Simulation summary

When GeC2O6 (C222) is calculated with WC, the cell volume per atom is 10.6 Å^3/atom.
When barium hexafluorostannate (BaSnF6) (R-3) is calculated with DFT (PBE), the static ε_r is 5.0.
When intermetallic AgCu5Sn2 (Pm) (-2% (010) biaxial strain) is calculated with DFT (PBEsol), the longest Ag–neighbour distance in the first coordination sphere is 2.824 angstrom and the strain perpendicular to the (010) plane is 2.356 %.
When a sheet of WMoReS6 (+2.4% uniaxial strain in its plane, at right angles to a shortest lattice vector, other dimensions held) is calculated with r2SCAN meta-GGA, the density of states N(E) averaged over approximately E_F ± 0.2 eV is 0.371 states/eV per atom, the E_strain is 5.780 meV per atom and the σ_2D (uniaxial, tensile positive) is 2.718 N/m.
When the strontium zirconium titanium oxide Sr2ZrTiO6 (P4mm) is calculated with PBE0, the calculated minimum direct band gap is 4.632 eV.
When intermetallic Mg6AuAg (P4/mmm) (using the Mg6AuCu cell parameters) is calculated with DFT (PBEsol), the average nearest-neighbour interatomic distance is 2.944 angstrom and the mean distance between the silver site and the 12 closest atoms is 2.989 angstrom.
We ran PW91 on the tantalum niobium nitride Ta2NbN3 (P-62m) (shear strain of +3% between the [1-100] and [11-20] directions) and found that its density of states N(E) averaged over approximately E_F ± 0.2 eV is 0.127 states/eV per atom.
When MnVAs2Br2 (Pm) (pressure: 1.5 GPa) is calculated with r2SCAN meta-GGA, the density of states N(E) averaged over approximately E_F ± 0.2 eV is 0.271 states/eV per atom, the spin polarization around the Fermi energy is 50.94 % and the highest spin magnetic moment among all atomic sites is 3.391 μ_B.
When GeSi5N8 (Pm) (-1% biaxial strain in the (001) plane) is calculated with DFT (PBEsol), the length of lattice vector a is 7.601 angstrom, the lattice parameter b is 2.909 angstrom, the c is 7.727 angstrom, the crystal density is 3.625 g/cc, the average nearest-neighbour interatomic distance is 1.736 angstrom and the smallest first-neighbour distance of silicon is 1.720 angstrom.
When SbGaSeTe2 (R3m) is calculated with PBE+D3(BJ), the cell volume per atom is 27.0 Å^3/atom.
When Sn2HfSiO8 (Cmm2) is calculated with revTPSS (remark: doubtful: it includes the strain energy of another functional's geometry), the enthalpy of formation is -2.38 eV per atom.
We ran DFT (PBEsol) on TaNbO5 (P2/m) (remark: doubtful) and found that its conduction-band effective mass is 0.65 mₑ.
We ran DFT-LDA on the cadmium tin oxide CdSn3O4 (P4mm) and found that its cell volume per atom is 16.6 Å^3/atom.
When a 2D sheet of tungsten ditelluride (WTe2) (in-plane ε_xx = ε_yy = -1.6%) is calculated with WC, the density of states N(E) averaged over approximately E_F ± 0.2 eV is 0.186 states/eV per atom.
When InH2F (P4/mmm) (uniaxial strain ε = -0.75% along [001]) is calculated with DFT (PBEsol), the density of states N(E) averaged over approximately E_F ± 0.2 eV is 0.068 states/eV per atom, the E_strain is 0.656 meV per atom and the uniaxial stress σ (positive in tension) is -1.774 GPa.
We ran PBEsol+D3 on AlB5N3P3 (Amm2) (remark: doubtful: it includes the strain energy of another functional's geometry) and found that its enthalpy of formation is -0.11 eV per atom.